Computed values

P63/mmc Tl(10-10) on I4/mmm Sr3Ti2O7(001) / r2SCAN+rVV10 with HSE06 band edges (remark: this method failed a lab check: a barrier's change between two metals on one substrate) / electron barrier height 0.814 eV / hole barrier height 2.64 eV